Relaxed structures from a DFT study of the aqueous cleavage of the Si-O bond of Si(OH)-O at a corner of the cage Si4O6, whose other corners bear H (a cluster model of SiO2) by H3PO4; 3 further explicit waters

They can include metastable forms and fragments. Learned potentials proposed many of the starting structures.

The reactants' complex (13 H, 14 O, 1 P and 4 Si atoms, singlet), relaxed in B3LYP-D4 in a continuum of water:
32
pbc="F F F"
O 1.391 -0.084 -1.779
Si 1.106 -1.193 -0.684
O 1.478 -0.76 0.879
Si 1.253 -1.876 2.09
O 2.115 -3.206 1.602
Si 1.789 -3.845 0.104
O 0.156 -4.145 0.123
Si -0.87 -2.896 0.491
O -0.338 -2.323 1.953
O -0.479 -1.7 -0.596
O 1.97 -2.574 -0.944
O -1.53 3.781 -0.748
P -1.27 2.263 -1.046
O -1.26 1.475 0.318
O -2.584 1.817 -1.753
O -0.019 2.042 -1.834
O 0.491 4.599 0.684
O -2.479 -0.683 -2.375
O 0.918 1.965 1.691
H 0.835 0.768 -1.815
H 1.616 -1.384 3.41
H 2.598 -5.007 -0.229
H -2.278 -3.258 0.473
H -0.763 4.197 -0.223
H -0.452 1.644 0.898
H -2.592 0.827 -2.02
H 0.82 3.742 1.033
H 1.22 4.954 0.151
H -3.298 -1.162 -2.172
H -1.801 -1.072 -1.783
H 1.426 1.167 1.445
H 0.83 1.928 2.657

The products' complex (13 H, 14 O, 1 P and 4 Si atoms, singlet), relaxed in B3LYP-D4 in a continuum of water:
32
pbc="F F F"
O -2.242 0.732 -1.794
Si -1.07 0.695 -0.703
O -0.44 2.194 -0.518
Si -0.327 3.125 0.835
O -1.579 2.619 1.795
Si -1.59 1.016 2.218
O -0.161 0.771 2.989
Si 1.308 1.491 2.743
O 1.034 2.706 1.652
O 2.355 0.403 2.139
O -1.57 0.211 0.783
O 1.251 -1.492 0.711
P 1.185 -1.381 -0.771
O 0.807 -2.697 -1.519
O 2.519 -0.972 -1.459
O 0.105 -0.322 -1.222
O -2.89 -1.514 -2.984
O -1.705 -3.35 -1.25
O 3.794 0.878 -0.226
H -2.501 -0.113 -2.277
H -0.37 4.547 0.521
H -2.73 0.638 3.043
H 1.844 2.058 3.98
H 1.964 -0.365 1.622
H -0.153 -2.997 -1.402
H 3.043 -0.219 -0.989
H -2.447 -1.601 -3.843
H -2.5 -2.221 -2.421
H -2.004 -3.164 -0.344
H -1.902 -4.29 -1.397
H 3.391 0.86 0.671
H 3.581 1.754 -0.584

An intermediate (13 H, 14 O, 1 P and 4 Si atoms, singlet), relaxed in B3LYP-D4 in a continuum of water:
32
pbc="F F F"
O -1.447 -1.207 -1.51
Si -0.77 0.126 -0.765
O 0.786 0.8 -1.05
Si 1.058 2.427 -0.983
O 0.156 3.14 -2.163
Si -1.471 2.755 -2.131
O -1.994 3.331 -0.655
Si -1.286 2.623 0.663
O 0.352 2.908 0.453
O -1.462 1.005 0.504
O -1.523 1.143 -2.023
O 1.098 -0.47 2.569
P 1.161 -1.306 1.249
O 2.409 -0.792 0.414
O -0.079 -1.058 0.384
O 1.329 -2.746 1.62
O 0.477 -4.619 0.224
O -1.561 -3.813 -0.956
O 1.899 1.975 2.604
H -1.982 -0.969 -2.283
H 2.475 2.764 -1.044
H -2.198 3.352 -3.246
H -1.774 3.149 1.932
H 1.394 0.508 2.553
H 2.104 -0.17 -0.291
H 1.145 -4.86 -0.442
H -2.345 -3.945 -0.4
H 0.861 -3.821 0.798
H -1.51 -2.832 -1.126
H -0.39 -4.274 -0.286
H 1.383 2.47 1.935
H 1.707 2.406 3.452

An intermediate (13 H, 14 O, 1 P and 4 Si atoms, singlet), relaxed in B3LYP-D4 in a continuum of water:
32
pbc="F F F"
O 1.474 -0.502 -2.692
Si 0.684 -0.964 -1.319
O 1.225 -0.631 0.259
Si 0.902 -1.658 1.508
O 1.663 -3.085 1.156
Si 1.278 -3.738 -0.332
O -0.364 -4.024 -0.247
Si -1.295 -2.671 -0.019
O -0.717 -2.003 1.389
O -0.884 -1.617 -1.213
O 1.462 -2.53 -1.397
O -2.031 0.822 0.346
P -1.516 1.219 -1.057
O -2.554 0.627 -2.078
O -1.609 2.742 -1.293
O -0.103 0.742 -1.331
O 0.349 3.995 -0.338
O -0.81 1.696 2.369
O 1.555 2.004 1.084
H 1.256 0.391 -2.995
H 1.275 -1.109 2.806
H 2.036 -4.952 -0.614
H -2.723 -2.958 0.033
H -1.512 1.157 1.19
H -2.486 -0.344 -2.161
H -0.815 3.305 -0.896
H 0.073 4.663 0.31
H 0.852 3.314 0.179
H -0.753 1.057 3.097
H 0.119 1.844 2.061
H 1.544 1.101 0.692
H 2.422 2.108 1.504

An intermediate (13 H, 14 O, 1 P and 4 Si atoms, singlet), relaxed in B3LYP-D4 in a continuum of water:
32
pbc="F F F"
O -1.519 1.867 0.343
Si -0.186 0.63 -0.319
O -0.712 1.14 -1.884
Si -0.992 0.203 -3.181
O -2.107 -0.931 -2.698
Si -1.713 -1.774 -1.32
O -0.274 -2.521 -1.692
Si 0.972 -1.505 -2.112
O 0.413 -0.658 -3.422
O 1.099 -0.446 -0.867
O -1.373 -0.664 -0.172
O 0.1 -0.903 3.414
P 1.083 -0.304 2.354
O 1.637 -1.531 1.514
O 2.165 0.464 3.026
O 0.252 0.543 1.36
O -2.188 -1.396 2.334
O 2.996 2.263 1.149
O 0.948 2.099 -0.377
H -1.844 1.692 1.244
H -1.412 0.926 -4.376
H -2.749 -2.725 -0.929
H 2.21 -2.225 -2.393
H -0.824 -1.139 3.043
H 2.809 1.632 1.891
H -2.295 1.965 -0.236
H -1.987 -1.076 1.42
H -2.88 -0.806 2.671
H 1.79 2.143 0.214
H 3.802 1.929 0.724
H 1.618 -1.305 0.547
H 1.16 2.413 -1.27

A reactant or product on its own (7 H, 11 O, 1 P and 4 Si atoms, singlet), relaxed in B3LYP-D4 in a continuum of water:
23
pbc="F F F"
O -1.696 -1.691 -3.162
P -0.966 -1.428 -1.794
O 0.36 -2.277 -1.749
O -1.76 -1.696 -0.58
O -0.556 0.067 -1.999
Si 0.19 1.298 -1.211
O 0.436 2.386 -2.373
O 1.563 0.737 -0.526
Si 2.005 0.715 1.065
O 1.373 -0.622 1.771
Si -0.074 -0.876 2.542
O -0.878 -2.126 1.903
O -0.915 0.54 2.339
Si -0.472 1.945 1.622
O 1.181 1.987 1.735
O -0.763 1.836 -0.001
H 0.962 -2.182 -2.51
H -1.211 -2.04 0.97
H 0.846 3.241 -2.17
H 3.45 0.806 1.219
H 0.152 -1.147 3.961
H -2.094 -2.576 -3.26
H -1.13 3.105 2.207
